First-principles data

An O atom (bonded to 3 Ga; 3.06 Å from the defect) (the lower in coupling of 2 such) at an O vacancy (charge 0; the missing O was bonded to 1 In and 2 Ga; nearest metals In at 1.8 Å, Ga at 1.8 Å, Ga at 3.0 Å, Ga at 3.1 Å and Ga at 3.5 Å) in amorphous InGaO_x (In/Ga = 1/5) was studied in LAK on r2SCAN geometries (remark: such values missed their lab check; a learned potential made the glass), where its C_Q (e²qQ/h) of ¹⁷O equals 4.10 MHz.
An O atom (bonded to 1 Ga and 3 Zn at 1.89 to 2.00 Å) in amorphous In-Ga-Zn oxide (In:Ga:Zn = 1:1:4) (defect-free, quenched sample 6) was studied in LAK on r2SCAN geometries (remark: such values missed their lab check; a learned potential made the glass), where its C_Q (e²qQ/h) of ¹⁷O equals -2.31 MHz.
Within LAK on r2SCAN geometries, an O atom (bonded to 2 In and 1 Zn; to 2 In and 1 Ga without the defect; 2.59 Å from the defect) at an O vacancy with one H 4.0 Å away (charge -1; as H on metal; the missing O was bonded to 2 In and 1 Ga; the metals nearest to the vacant site are Zn at 1.7 Å, In at 2.0 Å, In at 2.5 Å, Zn at 3.0 Å and Ga at 3.5 Å) in a-InGaZnO4 cooled at a rate of 270 × 10¹² K/s (remark: such values missed their lab check; a learned potential made the glass; it may ionize in a larger cell; metals trap two of the electrons, and in HSE06 such forms are almost never as stable as charge +1; the sign means little, as η is near 1) is found to have a C_Q (e²qQ/h) of ¹⁷O of -2.09 MHz.
An O atom (neighbours Ga at 1.82 Å (which has 5 O), In at 2.09 Å (5 O), In at 2.31 Å (6 O); 2.55 Å from the defect) at interstitial H (charge -1; as H on metal; nearest metals Ga at 1.7 Å, In at 1.9 Å, Ga at 3.0 Å, In at 3.2 Å and In at 3.4 Å) in amorphous InGaO_x (In/Ga = 2/1) was studied in HSE06 on r2SCAN geometries (remark: such values missed their lab check; a learned potential made the glass; the structure isn't a minimum in HSE06; usually not the lowest form at this charge), where its C_Q (e²qQ/h) of ¹⁷O equals 5.45 MHz and its electric field gradient asymmetry parameter equals 0.31.
An O atom (bonded to 4 Zn; 3.49 Å from the defect) at an O vacancy (charge 0; the missing O was bonded to 1 In and 3 Zn; nearest metals Zn at 1.7 Å, In at 2.4 Å, Zn at 2.4 Å, Zn at 2.7 Å and Zn at 3.0 Å) in amorphous InZnO_x (In/Zn = 1/2) was studied in LAK on r2SCAN geometries (remark: such values missed their lab check; a learned potential made the glass), where its C_Q (e²qQ/h) of ¹⁷O equals -2.73 MHz.
Within HSE06 on r2SCAN geometries, an O atom (bonded to 3 In; 2.53 Å from the defect) at an O vacancy holding two H (charge 0; as two H on metals; the missing O was bonded to 3 Ga; nearest metals Ga at 1.6 Å, Ga at 2.1 Å, Ga at 2.4 Å, In at 3.3 Å and Ga at 3.4 Å) in amorphous In-Ga oxide (In:Ga = 1:1) (remark: such values missed their lab check; a learned potential made the glass; includes a lasting rearrangement of the glass) is found to have a C_Q (e²qQ/h) of ¹⁷O of 5.43 MHz.
Within r2SCAN, an O atom (bonded to 1 Ga and 2 Zn; to 1 Ga and 3 Zn without the defect; 1.42 Å from the defect) at interstitial H (charge -1; as a hydroxyl; nearest metals Zn at 2.2 Å, Zn at 2.4 Å, Zn at 2.4 Å, Zn at 2.5 Å and Zn at 2.6 Å) in amorphous GaZnO_x (Ga/Zn = 1/2) (remark: such values missed their lab check; a learned potential made the glass; metals trap two of the electrons, and in HSE06 such forms are almost never as stable as charge +1; includes a lasting rearrangement of the glass; the sign means little, as η is near 1) is found to have a C_Q (e²qQ/h) of ¹⁷O of -3.78 MHz and an electric field gradient asymmetry parameter of 0.90.
An O atom (bonded to 2 In and 1 Ga; 2.30 Å from the defect) at interstitial H (charge +1; as a hydroxyl; nearest metals Ga at 2.4 Å, In at 2.6 Å, Ga at 3.1 Å, Ga at 3.2 Å and In at 3.2 Å) in amorphous In-Ga oxide (In:Ga = 1:2) was studied in r2SCAN (remark: such values missed their lab check; a learned potential made the glass; includes a lasting rearrangement of the glass), where its C_Q (e²qQ/h) of ¹⁷O equals 5.61 MHz and its electric field gradient asymmetry parameter equals 0.44.
An O atom (bonded to 2 Ga and 1 Zn; 3.16 Å from the defect) at interstitial H (charge -1; as H on metal; nearest metals Ga at 1.7 Å, Zn at 1.7 Å, Ga at 3.0 Å, Ga at 3.1 Å and Ga at 3.2 Å) in amorphous Ga-Zn oxide (Ga:Zn = 5:1) was studied in HSE06 on r2SCAN geometries (remark: such values missed their lab check; a learned potential made the glass; usually not the lowest form at this charge; includes a lasting rearrangement of the glass), where its C_Q (e²qQ/h) of ¹⁷O equals 6.42 MHz.
An O atom (bonded to 3 In and 1 Ga at 1.86 to 2.61 Å) in amorphous 10:1:1 indium-gallium-zinc oxide (quenched, defect-free, sample ID 5) was studied in LAK on r2SCAN geometries (remark: such values missed their lab check; a learned potential made the glass), where its C_Q (e²qQ/h) of ¹⁷O equals 2.44 MHz.
An O atom (neighbours Zn at 2.00 Å (which has 4 O), In at 2.07 Å (4 O), Zn at 2.13 Å (4 O), In at 2.20 Å (4 O); 3.01 Å from the defect) at an O vacancy holding two H (charge 0; as two H on metals; the missing O was bonded to 4 In; nearest metals In at 2.2 Å, In at 2.3 Å, In at 2.4 Å, In at 2.8 Å and Zn at 3.0 Å) in amorphous 2:1:3 indium-gallium-zinc oxide was studied in HSE06 on r2SCAN geometries (remark: such values missed their lab check; a learned potential made the glass), where its C_Q (e²qQ/h) of ¹⁷O equals -3.59 MHz and its electric field gradient asymmetry parameter equals 0.40.
Within LAK on r2SCAN geometries, an O atom (bonded to 3 In and 1 Zn; 3.37 Å from the defect) at interstitial H (charge -1; as a hydroxyl; nearest metals In at 2.6 Å, In at 2.7 Å, In at 3.2 Å, In at 3.2 Å and In at 3.4 Å) in amorphous InZnO_x (In/Zn = 1/1) (remark: such values missed their lab check; a learned potential made the glass; it may ionize in a larger cell; metals trap two of the electrons, and in HSE06 such forms are almost never as stable as charge +1) is found to have a C_Q (e²qQ/h) of ¹⁷O of -2.45 MHz.
An O atom (bonded to 1 In and 2 Zn; 3.69 Å from the defect) at an O vacancy (charge +2; the missing O was bonded to 4 Zn; nearest metals Zn at 2.4 Å, Zn at 2.8 Å, Zn at 3.0 Å, Zn at 3.1 Å and Ga at 3.6 Å) in amorphous 1:3:6 indium-gallium-zinc oxide was studied in r2SCAN (remark: such values missed their lab check; a learned potential made the glass; includes a lasting rearrangement of the glass), where its C_Q (e²qQ/h) of ¹⁷O equals 5.11 MHz and its electric field gradient asymmetry parameter equals 0.09.
Within LAK on r2SCAN geometries, an O atom (bonded to 2 In and 2 Zn; 2.66 Å from the defect) at an O vacancy holding two H (charge 0; as two H on metals; the missing O was bonded to 2 In, 1 Ga and 1 Zn; nearest metals Zn at 1.7 Å, Ga at 2.0 Å, In at 2.8 Å, In at 2.8 Å and In at 3.2 Å) in amorphous 3:2:1 indium-gallium-zinc oxide (remark: such values missed their lab check; a learned potential made the glass; includes a lasting rearrangement of the glass) is found to have a C_Q (e²qQ/h) of ¹⁷O of -2.10 MHz.
Within HSE06 on r2SCAN geometries, an O atom (bonded to 3 In and 1 Zn; 2.68 Å from the defect) (the lower in coupling of 2 such) at an O vacancy holding two H (charge 0; as two H on metals; the missing O was bonded to 4 In; nearest metals In at 1.9 Å, In at 2.1 Å, In at 2.4 Å, In at 2.6 Å and In at 3.4 Å) in amorphous In-Zn oxide (In:Zn = 2:1) (remark: such values missed their lab check; a learned potential made the glass; the sign means little, as η is near 1) is found to have a C_Q (e²qQ/h) of ¹⁷O of -2.80 MHz.
Within HSE06 on r2SCAN geometries, an O atom (bonded to 1 Ga and 3 Zn; 3.76 Å from the defect) at interstitial H (charge -1; as a hydroxyl; nearest metals Zn at 2.4 Å, Zn at 2.4 Å, Zn at 2.5 Å, Ga at 2.6 Å and Zn at 2.8 Å) in amorphous Ga-Zn oxide (Ga:Zn = 1:5) (remark: such values missed their lab check; a learned potential made the glass; metals trap two of the electrons, and in HSE06 such forms are almost never as stable as charge +1; the sign means little, as η is near 1) is found to have a C_Q (e²qQ/h) of ¹⁷O of -3.18 MHz.